- MoCaN2 (P6_3/mmc, #194): PBEsol G_VRH 162.7 GPa, VRH-averaged elastic modulus E 397.3 GPa, single-crystal elastic constant C11 442.0 GPa, single-crystal elastic constant C12 153.5 GPa, single-crystal elastic constant C13 111.1 GPa, single-crystal elastic constant C33 503.2 GPa
- Zr2VFe3 (R-3m): MACE-MPA-0 (machine-learned potential) G_VRH 54.75 GPa, VRH-averaged elastic modulus E 148.0 GPa, single-crystal elastic constant C11 284.9 GPa, single-crystal elastic constant C12 122.8 GPa, single-crystal elastic constant C13 113.7 GPa, single-crystal elastic constant C33 233.9 GPa
- Al6VNb (P4/mmm, #123): PET-MAD-S 1.6 (machine-learned potential) G_VRH 100.8 GPa, VRH-averaged elastic modulus E 238.5 GPa, single-crystal elastic constant C11 234.4 GPa, single-crystal elastic constant C12 101.9 GPa, single-crystal elastic constant C13 45.17 GPa, single-crystal elastic constant C33 273.8 GPa
- Au3FrS2 (P-3m1, #164): PET-MAD-S 1.6 (machine-learned potential) G_VRH 5.66 GPa, VRH-averaged elastic modulus E 14.56 GPa, single-crystal elastic constant C11 24.42 GPa, single-crystal elastic constant C12 11.29 GPa, single-crystal elastic constant C13 7.52 GPa, single-crystal elastic constant C33 11.06 GPa
- GaCoLa2 (R3m, #160): PET-OMat-S (machine-learned potential) G_VRH 7.44 GPa, VRH-averaged elastic modulus E 20.37 GPa, single-crystal elastic constant C11 66.29 GPa, single-crystal elastic constant C12 57.96 GPa, single-crystal elastic constant C13 18.95 GPa, single-crystal elastic constant C33 14.80 GPa
- Ga3BNSb3 (Amm2, #38): PET-OMAD-S (machine-learned potential) G_VRH 36.62 GPa, VRH-averaged elastic modulus E 93.78 GPa, Poisson's ratio (Voigt–Reuss–Hill average) 0.281, speed of sound (longitudinal, polycrystalline) 4.479 km s⁻¹, shear sound speed (polycrystalline) 2.474 km s⁻¹, Debye characteristic temperature from elastic data 298.4 K
- Co4As3PSeS3 (R3, #146): PBE0-1/3 G_VRH 129.3 GPa, VRH-averaged elastic modulus E 297.0 GPa, single-crystal elastic constant C11 306.7 GPa, single-crystal elastic constant C12 50.55 GPa, single-crystal elastic constant C13 65.51 GPa, single-crystal elastic constant C33 289.6 GPa
- Al2Se2S (Cm, #8): MACE-MPA-0+D3(BJ) (machine-learned potential) G_VRH 22.13 GPa, VRH-averaged elastic modulus E 56.14 GPa, Poisson's ratio (Voigt–Reuss–Hill average) 0.269
- AuPd (Pmma, #51): PET-OMAD-S (machine-learned potential) G_VRH 53.62 GPa, VRH-averaged elastic modulus E 146.4 GPa, Poisson's ratio (Voigt–Reuss–Hill average) 0.366, speed of sound (longitudinal, polycrystalline) 3.975 km s⁻¹, shear sound speed (polycrystalline) 1.830 km s⁻¹, Debye characteristic temperature from elastic data 245.0 K
- AuCu2Na3C6 (C2/m, #12): PET-MAD-S 1.6 (machine-learned potential) G_VRH 23.03 GPa, VRH-averaged elastic modulus E 59.58 GPa, maximum phonon frequency at Γ (simulation cell) 1973 1/cm, Poisson's ratio (Voigt–Reuss–Hill average) 0.294, speed of sound (longitudinal, polycrystalline) 4.602 km s⁻¹, shear sound speed (polycrystalline) 2.487 km s⁻¹
- Sn3AlTa2 (Fmm2, #42): PET-OMat-S (machine-learned potential) G_VRH 41.23 GPa, VRH-averaged elastic modulus E 105.8 GPa, maximum phonon frequency at Γ (simulation cell) 293.1 1/cm, Poisson's ratio (Voigt–Reuss–Hill average) 0.283, speed of sound (longitudinal, polycrystalline) 3.874 km s⁻¹, shear sound speed (polycrystalline) 2.132 km s⁻¹
- SnAg2CaTe4 (I-42m, #121): SevenNet-l3i5 (machine-learned potential) G_VRH 6.95 GPa, VRH-averaged elastic modulus E 19.51 GPa, single-crystal elastic constant C11 40.87 GPa, single-crystal elastic constant C12 34.73 GPa, single-crystal elastic constant C13 28.98 GPa, single-crystal elastic constant C33 36.82 GPa
- Cd2Hg3Zn3S8 (P3m1): Stillinger-Weber (force field) G_VRH 32.11 GPa, VRH-averaged elastic modulus E 84.93 GPa, single-crystal elastic constant C11 127.6 GPa, single-crystal elastic constant C12 57.30 GPa, single-crystal elastic constant C13 54.50 GPa, single-crystal elastic constant C33 130.3 GPa
- KCsTe (F-43m, #216): MACE-MPA-0+D3(BJ) (machine-learned potential) G_VRH 3.41 GPa, VRH-averaged elastic modulus E 9.45 GPa, single-crystal elastic constant C11 21.45 GPa, single-crystal elastic constant C12 10.27 GPa, single-crystal elastic constant C44 2.42 GPa, Poisson's ratio (Voigt–Reuss–Hill average) 0.388
- AlSrNaH6 (F-43m, #216): PET-MAD-S 1.6 (machine-learned potential) G_VRH 27.18 GPa, VRH-averaged elastic modulus E 62.82 GPa, single-crystal elastic constant C11 65.68 GPa, single-crystal elastic constant C12 12.80 GPa, single-crystal elastic constant C44 27.68 GPa, Poisson's ratio (Voigt–Reuss–Hill average) 0.156
- Al2InBAs4 (R3m, #160): PBEsol G_VRH 35.53 GPa, VRH-averaged elastic modulus E 91.69 GPa, single-crystal elastic constant C11 115.2 GPa, single-crystal elastic constant C12 51.30 GPa, single-crystal elastic constant C13 41.37 GPa, single-crystal elastic constant C33 161.8 GPa
- ordered Mg0.25Hg0.5Zn0.25Te0.75S0.25 (Cm, #8): PET-OMat-S (machine-learned potential) G_VRH 15.72 GPa, VRH-averaged elastic modulus E 41.57 GPa, maximum phonon frequency at Γ (simulation cell) 303.8 1/cm, enthalpy of mixing ΔH_mix from the I-42m end members MgHg2ZnS4 and MgHg2ZnTe4 14.57 meV per atom, Poisson's ratio (Voigt–Reuss–Hill average) 0.323, speed of sound (longitudinal, polycrystalline) 3.171 km s⁻¹
- IrErSi3 (I4mm, #107): SevenNet-0 (machine-learned potential) G_VRH 26.83 GPa, VRH-averaged elastic modulus E 75.27 GPa, single-crystal elastic constant C11 155.1 GPa, single-crystal elastic constant C12 97.53 GPa, single-crystal elastic constant C13 123.1 GPa, single-crystal elastic constant C33 187.6 GPa
- Sc2MgO (R3m, #160): SevenNet-l3i5 (machine-learned potential) G_VRH 41.88 GPa, VRH-averaged elastic modulus E 111.6 GPa, single-crystal elastic constant C11 186.1 GPa, single-crystal elastic constant C12 117.6 GPa, single-crystal elastic constant C13 49.25 GPa, single-crystal elastic constant C33 199.6 GPa
- CuPtCo (P4/nmm, #129): MACE-MPA-0 (machine-learned potential) G_VRH 84.18 GPa, VRH-averaged elastic modulus E 219.9 GPa, single-crystal elastic constant C11 349.2 GPa, single-crystal elastic constant C12 83.84 GPa, single-crystal elastic constant C13 154.0 GPa, single-crystal elastic constant C33 230.3 GPa
- CdZn5S4Te2 (Cm, #8): PBEsol G_VRH 26.99 GPa, VRH-averaged elastic modulus E 70.94 GPa, maximum phonon frequency at Γ (simulation cell) 316.6 1/cm, enthalpy of mixing ΔH_mix from the Imm2 end members Zn3S2Te and Cd3S2Te 12.55 meV per atom, Poisson's ratio (Voigt–Reuss–Hill average) 0.314, speed of sound (longitudinal, polycrystalline) 4.451 km s⁻¹
- B2PSb (R3m): PBEsol G_VRH 108.1 GPa, VRH-averaged elastic modulus E 253.5 GPa, single-crystal elastic constant C11 278.4 GPa, single-crystal elastic constant C12 55.44 GPa, single-crystal elastic constant C13 43.49 GPa
- Cd4RhSc (F-43m, #216): PBEsol G_VRH 47.11 GPa, VRH-averaged elastic modulus E 122.5 GPa, single-crystal elastic constant C11 170.9 GPa, single-crystal elastic constant C12 67.83 GPa, single-crystal elastic constant C44 44.36 GPa, maximum phonon frequency at Γ (simulation cell) 288.2 1/cm
- Sr3S2Se (P-3m1, #164): PET-MAD-S 1.6 (machine-learned potential) G_VRH 32.73 GPa, VRH-averaged elastic modulus E 80.62 GPa, single-crystal elastic constant C11 91.74 GPa, single-crystal elastic constant C12 25.84 GPa, single-crystal elastic constant C13 32.98 GPa, single-crystal elastic constant C33 83.35 GPa